{"formula": "bare Ru(0001) versus amorphous HfO2 with 6.7 OH per nm²", "case": "initial uptake of MoO2Cl2 after the inhibitor acetylacetone (enol) (100 Pa; a layer with a one-molecule gap in each cell wherever it stays), precursor at 10 Pa", "xc": "transition-state theory on optB88-vdW//r²SCAN+rVV10 (no better than guessing on published processes)", "remark": "r2SCAN+rVV10 missed its lab check on sticking probabilities; first steps on ideal surfaces, not a film's selectivity; one patch of a glass that a learned potential made; this approach missed its lab check on selectivity; uptake on HfO2 is rough; uptake on Ru(0001) may be too high", "log10 of the uptake rate ratio of Ru(0001) to HfO₂ at 250 °C": 0.0}